[r²SCAN] LiBF4 (C2221, No. 20): D_calc = 2.01 g cm⁻³, energy above the convex hull of competing phases = 11 meV/atom; vs expt.: LiBF4 (orthorhombic): density 1.967 g/cm³
[r²SCAN] Y2PdGe3 (P6/mmm, No. 191): D_calc = 6.74 g cm⁻³, energy above the convex hull of competing phases = 6 meV/atom, cohesive energy per atom = 4.88 eV per atom, D(EF) = 0.33 per eV per atom
[r2SCAN+rVV10] Li2AuAlAs2 (Ibam, No. 72): D_calc = 6.00 g cm⁻³, energy above the convex hull of competing phases = 65 meV/atom, cohesive energy per atom = 3.36 eV per atom
[r2SCAN+rVV10] K2TlAs5S9 (P1): D_calc = 3.49 g cm⁻³, energy above the convex hull of competing phases = 40 meV/atom, cohesive energy per atom = 3.23 eV per atom
[r²SCAN] TbTl9 (Cmmm, No. 65): D_calc = 11.55 g cm⁻³, D(EF) = 0.475 per eV per atom
[r2SCAN+rVV10] Ac2Ni2Br (P-6m2, No. 187): D_calc = 8.18 g cm⁻³, energy above the convex hull of competing phases = -63 meV/atom, cohesive energy per atom = 4.64 eV per atom, D(EF) = 0.78 per eV per atom
[r2SCAN+D4] Ge4Te3I2 (P-3m1): D_calc = 5.79 g cm⁻³
[r²SCAN] Rh2BiSb (P-6m2): D_calc = 11.09 g cm⁻³, energy above the convex hull of competing phases = 14 meV/atom, cohesive energy per atom = 4.27 eV per atom, D(EF) = 0.52 per eV per atom
[r²SCAN] BiSn2Te2 (R3m, No. 160): D_calc = 7.32 g cm⁻³, energy above the convex hull of competing phases = 146 meV/atom, cohesive energy per atom = 2.73 eV per atom, D(EF) = 0.51 per eV per atom
[r2SCAN+rVV10] NaAsTe2 (P21, No. 4): D_calc = 4.93 g cm⁻³, cohesive energy per atom = 2.71 eV per atom
[GGA-PBEsol] Ti3Ta2Sb (P4/mmm, No. 123): D_calc = 9.98 g cm⁻³, D(EF) = 1.04 per eV per atom
[r²SCAN] TaNiB2 (Pnma, No. 62): D_calc = 11.43 g cm⁻³, energy above the convex hull of competing phases = -50 meV/atom, D(EF) = 0.21 per eV per atom; vs expt.: TaNiB2 (phase not stated): density 10.1 g/cm³
[r²SCAN] Na3InAl2F12 (C2, No. 5): D_calc = 3.05 g cm⁻³, cohesive energy per atom = 4.62 eV per atom
[r²SCAN] MoN (I41md, No. 109), no spin: D_calc = 9.08 g cm⁻³, cohesive energy per atom = 5.65 eV per atom, D(EF) = 0.393 per eV per atom; vs expt.: MoN (hexagonal): density 9.18 g/cm³ (theoretical (full) density)
[r²SCAN] BaPd8P (Fm-3m): D_calc = 8.71 g cm⁻³, energy above the convex hull of competing phases = 159 meV/atom, cohesive energy per atom = 4.11 eV per atom, D(EF) = 0.94 per eV per atom
[r²SCAN] ordered Cs0.5Rb0.5C (Pnma, No. 62): D_calc = 3.45 g cm⁻³, energy above the convex hull of competing phases = 219 meV/atom, cohesive energy per atom = 3.99 eV per atom
[r²SCAN] CaAlNbO5 (Cc, No. 9): D_calc = 3.96 g cm⁻³, cohesive energy per atom = 6.50 eV per atom
[r²SCAN] PbBr2 (P42/mnm): D_calc = 5.26 g cm⁻³, energy above the convex hull of competing phases = 27 meV/atom, cohesive energy per atom = 2.87 eV per atom; vs expt.: PbBr2 (Pnma): density 6.66 g/cm³ (298 K), cohesive energy 2.42 eV per atom (heats of formation)
[GGA-PBE] YAl2Ge2 (P-3m1, No. 164): D_calc = 4.54 g cm⁻³, energy above the convex hull of competing phases = -19 meV/atom, cohesive energy per atom = 4.13 eV per atom, D(EF) = 0.31 per eV per atom
[r2SCAN+rVV10] BiPdNbO5 (Pm, No. 6): D_calc = 6.93 g cm⁻³, energy above the convex hull of competing phases = 143 meV/atom, cohesive energy per atom = 5.28 eV per atom
[r2SCAN+rVV10] TlI2 (P-1, No. 2): D_calc = 6.12 g cm⁻³, energy above the convex hull of competing phases = 44 meV/atom, cohesive energy per atom = 2.21 eV per atom
[r2SCAN+rVV10] Na3HTe (P63/mmc, No. 194): D_calc = 3.15 g cm⁻³, energy above the convex hull of competing phases = 25 meV/atom, cohesive energy per atom = 2.42 eV per atom
[r²SCAN] MgIr4Al3 (Cmmm, No. 65): D_calc = 13.30 g cm⁻³, energy above the convex hull of competing phases = -7 meV/atom, cohesive energy per atom = 6.07 eV per atom, D(EF) = 0.13 per eV per atom
[r²SCAN] WReC (P63mc, No. 186): D_calc = 17.66 g cm⁻³, cohesive energy per atom = 7.69 eV per atom, D(EF) = 0.65 per eV per atom